When Au4In [No. 12] is calculated with DFT (r2SCAN), the nearest neighbours (Au–Au) is 2.92 Å and the nearest neighbours (Au–In) is 2.92 Å.